1. α-cristobalite SiO2(101) with 4.9 Cl per nm², reaction Cl* + Hf(MeCp)2Me(OMe) → Me* + Hf(MeCp)2Cl(OMe) (Hf(MeCp)2Me(OMe) = methoxo(methyl)bis(methylcyclopentadienyl)hafnium), 1.63 nm² cell, gas at 10 Pa: transition-state theory on ωB97M-V//r²SCAN+rVV10 (remark: r2SCAN+rVV10 missed its lab check on sticking probabilities; a higher saddle may lie on the way; with estimated vibrations) log10 of the site-normalized net reaction rate in s⁻¹ at 150 °C, with competing channels neglected -11.1, log10 of the site-normalized net reaction rate in s⁻¹ at 250 °C, with competing channels neglected -10.0, log10 of the site-normalized net reaction rate in s⁻¹ at 350 °C, with competing channels neglected -9.2, log10 of the site-normalized net reaction rate in s⁻¹ at 450 °C, with competing channels neglected -8.6